Calculated properties

When the (1 1 0) surface plane of tetragonal Ti2Rh (I4/mmm, tetragonal) (4.3 Å film) is calculated with DFT-HSE06 (remark: doubtful: it includes the strain energy of another functional's geometry), the surface energy is 2.28 J/m².
We ran PET-OMat-S+D3(BJ) (machine-learned potential) on the (1 0 0) surface plane of tetragonal potassium orthovanadate (I-42m, tetragonal) (11.1 Å film) and found that its surface energy is 0.43 J/m².
When the (001) surface of Y6AuAg5 (P2/m) (7.6 Å film) is calculated with DFT-HSE06 (remark: doubtful: it includes the strain energy of another functional's geometry), the surface energy is 1.10 J/m².
When the (11-20) surface plane of rhombohedral PtAgCu5Al (R3m, rhombohedral) (10.4 Å film) is calculated with PET-OMat-S (machine-learned potential), the surface energy is 1.26 J/m².
When the (311) surface of CaF2 (Fm-3m) (6.5 Å film) is calculated with SG4 (remark: doubtful: it includes the strain energy of another functional's geometry), the surface energy is 0.81 J/m². When CaF2 (Fm-3m) is measured, the surface energy is 0.45 J/m² (298 K).
When the (1 0 0) surface plane of orthorhombic Hf2PdSi2 (Immm, orthorhombic) (5.7 Å film) is calculated with DFT-PBEsol, the surface energy is 2.37 J/m².
When the (0 0 1) surface plane of tetragonal HoTiGe (P4/nmm, tetragonal) (7.6 Å film) is calculated with PET-OMat-S (machine-learned potential), the surface energy is 0.55 J/m².
We ran DFT-PBEsol on the (0 0 1) surface plane of orthorhombic Y2CuTe (Cmcm, orthorhombic) (8.7 Å film) and found that its surface energy is 1.08 J/m².
When the (10-10) surface of Mg3La3Pt2Pd (P-62m) (19.8 Å film) is calculated with WC (remark: doubtful: it includes the strain energy of another functional's geometry), the surface energy is 1.09 J/m².
When the (0 0 1) surface plane of tetragonal CaMg4Pd2 (P42/mnm, tetragonal) (4.4 Å film) is calculated with DFT-HSE06 (remark: doubtful: it includes the strain energy of another functional's geometry), the surface energy is 0.87 J/m².
We ran DFT-HSE06 on the (0 0 1) surface plane of monoclinic NaAsS2 (C2/c, monoclinic) (8.2 Å film) and found that its surface energy is 0.11 J/m².
We ran DFT-PBEsol on the (0 0 1) surface plane of tetragonal ZrCrB (P4/nmm, tetragonal) (6.7 Å film) and found that its surface energy is 1.89 J/m².
We ran DFT (LDA) on the (1 1 0) surface plane of Heusler Ni2CuSb (10.4 Å film) (remark: doubtful: it includes the strain energy of another functional's geometry) and found that its surface energy is 1.35 J/m².
We ran DFT-HSE06 on the (1 0 1) surface plane of tetragonal Nb2Si (I4/mcm, tetragonal) (3.9 Å film) (remark: doubtful: it includes the strain energy of another functional's geometry) and found that its surface energy is 2.43 J/m².
When the (0 0 1) surface plane of cubic terbium dodecaboride (Fm-3m, cubic) (7.4 Å film) is calculated with HISS (remark: doubtful: it includes the strain energy of another functional's geometry), the surface energy is 3.44 J/m².
We ran HISS on the (10-10) surface plane of hexagonal Sr2Au3Ga6 (P-62m, hexagonal) (20.3 Å film) (remark: doubtful: it includes the strain energy of another functional's geometry) and found that its surface energy is 0.87 J/m².
When the (1 0 0) surface plane of tetragonal Ru3RhAl4 (I4/mmm, tetragonal) (6.3 Å film) is calculated with HISS (remark: doubtful: it includes the strain energy of another functional's geometry), the surface energy is 2.56 J/m².
When the (001) surface of CeSb (Fm-3m) (9.4 Å film) is calculated with optPBE-vdW (remark: doubtful: it includes the strain energy of another functional's geometry), the surface energy is 0.66 J/m².
We ran PET-OMAD-S+D3(BJ) (machine-learned potential) on the (1 0 0) surface plane of orthorhombic GaAl2PSb2 (Imm2, orthorhombic) (10.5 Å film) and found that its surface energy is 0.88 J/m².
When the (1 0 0) surface plane of tetragonal FeIr2Rh (I-4m2, tetragonal) (3.8 Å film) is calculated with optB88-vdW (remark: doubtful: it includes the strain energy of another functional's geometry), the surface energy is 2.88 J/m².
We ran DFT (LDA) on the (110) surface of Rb2RhCo2S4 (Fmmm) (9.8 Å film) (remark: doubtful: it includes the strain energy of another functional's geometry) and found that its surface energy is 1.07 J/m².
When the (0 0 1) surface plane of orthorhombic Nb3Ru (Cmcm, orthorhombic) (6.8 Å film) is calculated with MS-B86bl (remark: doubtful: it includes the strain energy of another functional's geometry), the surface energy is 2.57 J/m².
When the (11-20) surface plane of rhombohedral ZnInAsSe (R3m, rhombohedral) (8.3 Å film) is calculated with DFT-PBEsol, the surface energy is 0.43 J/m².
We ran DFT-HSE06 on the (010) surface of La3ScO6 (Amm2) (14.0 Å film) (remark: doubtful: the cell's symmetry or starting geometry may have kept it from a lower structure) and found that its surface energy is 1.51 J/m².
When the (0 1 0) surface plane of orthorhombic CaPdNiAl5 (Imm2, orthorhombic) (10.9 Å film) is calculated with DFT-PBEsol, the surface energy is 1.45 J/m².
We ran SevenNet-0 (machine-learned potential) on the (11-20) surface plane of hexagonal iridium monoboride (P-6m2, hexagonal) (4.5 Å film) and found that its surface energy is 1.53 J/m².
When the (100) surface of In3Al2As4Sb (Imm2) (8.5 Å film) is calculated with PET-OMAD-S (machine-learned potential), the surface energy is 0.56 J/m².
We ran DFT-PBEsol on the (11-20) surface plane of rhombohedral BaLaNO (R3m, rhombohedral) (7.5 Å film) and found that its surface energy is 0.76 J/m².
We ran vdW-DF-cx on the (001) surface of AuCuIn (I4/mmm) (13.6 Å film) (remark: doubtful: it includes the strain energy of another functional's geometry) and found that its surface energy is 1.04 J/m².
When the (11-20) surface of CuTiGe (P63mc) (4.1 Å film) is calculated with PET-OMAD-S (machine-learned potential), the surface energy is 1.60 J/m².
When the (11-20) surface plane of trigonal Na2CdSTe (P3m1, trigonal) (9.1 Å film) is calculated with PET-OMat-S (machine-learned potential), the surface energy is 0.28 J/m².
We ran DFT-PBEsol on the (1 0 0) surface plane of monoclinic TlHfSe2Cl (P21/m, monoclinic) (8.2 Å film) and found that its surface energy is 0.15 J/m².